According to r2SCAN+rVV10, N2O adsorbed on Si(110), with one H on each top Si atom (coverage 0.80 per nm², intact) (remark: at best metastable, as a reacted form is lower in r2SCAN+rVV10) has an adsorbate net charge from Bader analysis of -0.02 e and a ΔE_vac on adsorption of -0.02 eV.
At the ωB97M-V without VV10//ωB97X-D3(BJ) level, gaseous Bi(OtBu)3 (name: tris(tert-butoxo)bismuth) (remark: not checked against measurements) shows an electronic contribution to the mean static polarizability of 30.4 Å3.
According to DD-PBE0 on HSE06 geometries, the vacancy–vacancy complex (V(O)–V(O)) in monoclinic hafnium oxide (charge +1, spin 1/2, on the O site with 4 Hf at a mean 2.20 Å and the O site with 3 Hf at a mean 2.08 Å, about C1 symmetry) has a total net spin on hafnium atoms of 0.71 electrons and a total net spin on oxygen atoms of 0.29 electrons.
According to HSE06 on r2SCAN geometries, an interstitial Na atom in a-SiOₓ (x = 1.75) (charge +1, mean over cells) (remark: not checked against measurements; the glass is a bond-switching model) has an energy barrier to migrate 10 Å from the most stable site of 0.64 eV.
At the RPBE on r2SCAN geometries level, 1/2[1-11](110) slip in cubic rhodium aluminide [Pm-3m, #221] (under 2% tensile biaxial strain in the plane) (remark: not checked against measurements; the energy rises all the way to the end) shows a γ_usf with in-plane atomic positions held fixed and relaxation along the plane normal of 1248 mJ/m².
According to a collision-limit estimate on CCSD(T)//PBE0-D3(BJ), the gas-phase reaction SnMe3(tBu) → SnMe3 + tBu (remark: not checked against measurements) has a log₁₀ of the upper-bound high-pressure-limit rate coefficient in s⁻¹ at 200 °C of -8.7, a log₁₀ of the upper-bound high-pressure-limit rate coefficient in s⁻¹ at 300 °C of -3.6 and a log₁₀ of the upper-bound high-pressure-limit rate coefficient in s⁻¹ at 400 °C of -0.1.
At the GGA-PBEsol level, C atoms dispersed at random in the lattice interstices of cubic scandium trialuminide [Pm-3m, #221] (12.0 per 100 lattice sites) shows a density of states at the Fermi level of 0.36 states/(eV atom).
According to r2SCAN+rVV10, Al/Nb-substituted CaTiO3 in the perovskite structure (1 Ti-site Al and 1 Ti-site Nb per 8 f.u.) (lowest arrangement found, stress-free, space group P-1, pseudocubic axes a ≤ b ≤ c) (remark: not checked against measurements) has a cell parameter a of 3.803 Å, a unit-cell edge length b of 3.807 Å, a c of 3.810 Å, a volume per formula unit of 55.16 Å3, a mean angle subtended at a shared anion by adjacent octahedral cations of 155.0 deg and a max. cell-angle deviation from 90° of 0.7 deg.
According to r2SCAN+rVV10, the etch step (*O)2Si(OH)2 + HF(g) + HF(g) → (*O)SiF(OH)2 + *OH + HF(g) (HF breaking the Si-O back bond, with a second HF as the proton's relay) on α-quartz SiO2(0001) with 9.7 geminal silanols per nm² (1.44 nm² cell) (remark: not checked against measurements) has a joint adsorption energy of both molecules prior to reaction, with negative values for bound states of -1.17 eV, a ΔE (separated reactants → separated products) of 0.35 eV, a ΔE_rxn (separated reactants → separated products, most favourable site found) of -0.29 eV and an E(adsorbed products) − E(separated reactants) of -0.17 eV.
At the r²SCAN level, a Ga atom (bonded to 4 O; 3.92 Å from the defect) at an O vacancy (charge 0; the missing O was bonded to 1 Ga and 3 Zn; nearest metals Zn at 1.7 Å, Ga at 1.8 Å, Zn at 2.2 Å, Zn at 3.3 Å and Zn at 3.5 Å) in amorphous InGaZnO4 of low density (5.53 g/cm³) (remark: such values missed their lab check; a learned potential made the glass) shows a ⁷¹Ga quadrupole coupling constant (C_Q) of 21.7 MHz and an EFG asymmetry parameter η of 0.06.
According to binary-encounter-Bethe (BEB) theory on Hartree-Fock orbitals with an ωB97M-V threshold, gaseous TiF2 (name: titanium difluoride) (remark: not checked against measurements; Hartree-Fock's electronic state may differ from DFT's) has a Maxwellian-averaged ionization rate coefficient at an electron temperature of 2 eV of 1.8e-16 m³/s, a Maxwellian-averaged ionization rate coefficient at an electron temperature of 3 eV of 1e-15 m³/s, a Maxwellian-averaged ionization rate coefficient at an electron temperature of 5 eV of 5.6e-15 m³/s and a Maxwellian-averaged ionization rate coefficient at an electron temperature of 10 eV of 2.9e-14 m³/s.
According to RPBE + dilute-defect thermodynamics with r2SCAN vibrations, Al on Li's site in Al3Li [Pm-3m] (remark: not checked against measurements) has a log₁₀ of the thermal-equilibrium defect concentration per lattice site at 400 °C at exact stoichiometry of -2.1, a log₁₀ of the thermal-equilibrium defect concentration per lattice site at 400 °C for an 0.2 at.% Al excess of -2.0 and a log₁₀ of the thermal-equilibrium defect concentration per lattice site at 400 °C for an 0.2 at.% Li excess of -2.1.
At the ωB97X-D3(BJ) level, gaseous MoSF4⁻ (doublet, anion of: tetrafluorosulfidomolybdenum) shows a r(Mo-S) of 2.097 Å, a center–ligand internuclear distance R(Mo–F) of 1.905 Å, a smallest ∠(F–Mo–F) of 84 deg, a largest angle subtended at Mo by two F atoms of 142 deg and a θ(F–Mo–S) of 109 deg.
According to LAK, F on O's site in a stack of orthorhombic Hf0.5Zr0.5O2 between W(001) electrodes with 6.0 more O per nm² (8.9 Å from the electrode's outer plane at interface 2, in the orthorhombic Hf0.5Zr0.5O2, at a site bonded to 2 Hf + 1 Zr, 7.5×10¹³ per cm²) (remark: one site in one model) has a q at E_F of the electrode of 1 e, a defect-to-electrode electron transfer (Bader charge analysis) of 0.40 and a Q_Bader(F) of -0.83 e.
At the LAK + Boltzmann transport with a constant mean free path level, tetragonal Zr2Ga [I4/mcm, #140] (r2SCAN structure) (remark: the same calculation in r2SCAN missed its lab check) shows an ordinary R_H (B ∥ a, B → 0, 295 K) of 0.439 ×10⁻¹⁰ m³/C, an ordinary Hall resistivity per unit field ρ_H/B at 295 K for weak B along c (negative for electron-like conduction) of 3.57 ×10⁻¹⁰ m³/C and a directional mean of the ordinary Hall coefficient for ω_cτ ≪ 1 at 295 K (R_H < 0 for electrons) of 1.48 ×10⁻¹⁰ m³/C.
According to LAK + Boltzmann transport with a constant relaxation time, orthorhombic LiSr2Ge3 [Pnnm, #58] (r2SCAN structure, axes c < a < b) (remark: the same calculation in r2SCAN missed its lab check on Hall coefficients for a constant mean free path; so anisotropic that a polycrystal's value can lie far from the mean; numerically unsure, as it hardly conducts in one direction) has an ordinary R_H (B ∥ a, B → 0, 295 K) of 8.96 ×10⁻¹⁰ m³/C, an ordinary low-field Hall coefficient R_H for B ∥ b at 295 K (negative for electrons) of 15.5 ×10⁻¹⁰ m³/C, an ordinary Hall resistivity per unit field ρ_H/B at 295 K for weak B along c (negative for electron-like conduction) of 30.4 ×10⁻¹⁰ m³/C and a directional mean of the ordinary Hall coefficient for ω_cτ ≪ 1 at 295 K (R_H < 0 for electrons) of 18.3 ×10⁻¹⁰ m³/C.
According to PBEsol on rescaled r2SCAN geometries, a free-standing 0.92 nm thick (111) film of CoSi2 [Fm-3m] (9 atomic layers, both faces Si-terminated and cut 0.77 Å above the next Co layer) (remark: not checked against measurements) has an E − E_bulk per atom at 0 K of 0.303 eV per atom and a (E − E_bulk)/A at 0 K (A the nominal surface area) of 1.79 J m-2.
At the rev-vdW-DF2//r2SCAN+rVV10 level, an inhibitor layer of acetone (bound by acetone → C3H5O* + ½ H2) on bare W(110) (1.48 nm² cell) (remark: r2SCAN+rVV10 missed its lab check on layers' densities and losses) shows a reaction energy per added molecule from 4.7 to 5.4 per nm² of 0.26 eV.
According to RPBE//rev-vdW-DF2, the reaction cod* + O* → cyclo[CCH2CH2CHCHCH2CH2CH]* + OH* on Ir(111) (cod: 1,5-cyclooctadiene) has a transition-state energy relative to the separately adsorbed reactants of 1.02 eV.
According to scalar-relativistic r2SCAN, the Cu–Ga pair (neutral atoms, isolated) (lowest electronic state found, head-on collision, by centre-of-mass energy) (remark: not checked against measurements) has a distance of closest approach r_0 at E = 1 eV of 1.702 Å, a distance of closest approach r_0 at E = 3 eV of 1.613 Å, a distance of closest approach r_0 at E = 10 eV of 1.441 Å, a distance of closest approach r_0 at E = 30 eV of 1.231 Å, a distance of closest approach r_0 at E = 100 eV of 0.994 Å and a distance of closest approach r_0 at E = 300 eV of 0.778 Å.
At the PBE0-D3(BJ)//ωB97X-D3(BJ) level, the gas-phase ion-pair formation e⁻ + Si(SiH3)Cl2 → Si(SiH3)Cl⁺ + Cl⁻ + e⁻ (remark: not checked against measurements) shows a 0 K thermochemical limit for the reaction of 8.24 eV.
At the transition-state theory on rev-vdW-DF2//r2SCAN+rVV10 level, the reaction SiH(NMe2)3 → SiH(NMe2)2* + NMe2* (SiH(NMe2)3 = tris(dimethylamino)silane) on clean Cu(111) (0.88 nm² cell, gas at 10 Pa) (remark: this method missed its lab check on sticking probabilities; the product can fall back, so it assumes a further step that takes 1 s; with estimated vibrations) shows a common logarithm of the net per-site reaction rate in s⁻¹ at 150 °C, competition from other reactions ignored of -11.2, a common logarithm of the net per-site reaction rate in s⁻¹ at 250 °C, competition from other reactions ignored of -12.1, a common logarithm of the net per-site reaction rate in s⁻¹ at 350 °C, competition from other reactions ignored of -12.7 and a common logarithm of the net per-site reaction rate in s⁻¹ at 450 °C, competition from other reactions ignored of -13.1.
At the transition-state theory on ωB97M-V//r2SCAN+rVV10 level, 1,3-dimethylimidazol-2-ylidene adsorbed on amorphous Si3N4 with 4.3 NH2 and 4.3 NH per 100 Å² of surface (1.16 nm² cell, gas at 10 Pa) (remark: not checked against measurements; one patch of a glass that a learned potential made; the slab has a lower form) shows a log10 of the equilibrium fractional coverage of the molecular (non-dissociated) precursor state at 250 °C, ignoring its reactions of -3.3.
At the PBEsol + Landauer transport level, substitutional Cu on Ni sites at the Σ3 (111)[1-10] STGB in CsCl-structured NiAl (1.76 solute atoms per nm²) (remark: the same calculation in r2SCAN missed its lab check on pure metals' clean boundaries; may not be converged) shows a solute-induced increase in specific grain boundary resistance of 0.013 fΩ m², a resistance–area product (RA) of 0.692 fΩ m², a mean electron reflectivity of 42.9 % and an areal Landauer conductance of 0.6193 ×10¹⁵ S/m².